DFT results

ordered PtGe0.5Si0.5 (space group Pmc2_1, #26), at a (001) biaxial strain of +1%, indices referred to the ordered structure's axes | LDA | electronic density of states near the Fermi level (within about 0.4 eV) 0.264 states/eV per atom
NbN (space group P-62m) | SCAN (remark: doubtful) | electronic density of states near the Fermi level (within about 0.4 eV) 0.135 states/eV per atom
NbWS2Se2 (space group Pm, #6), P incorporated on the S sublattice (P_S) (site 1 of 4), doped with 12.5% phosphorus | rVV10 | electronic density of states near the Fermi level (within about 0.4 eV) 0.547 states/eV per atom
TaSnS3Se (space group Pm, #6), Sb incorporated on the Sn sublattice (Sb_Sn), on 1 of 4 sublattice sites | vdW-DF-C09 | electronic density of states near the Fermi level (within about 0.4 eV) 0.283 states/eV per atom